Computed values

formula  space group  theory  formation energy per atom [eV atom⁻¹]
Mn1 Rh1 Ta2  P4/mmm, No. 123  r²SCAN  -0.2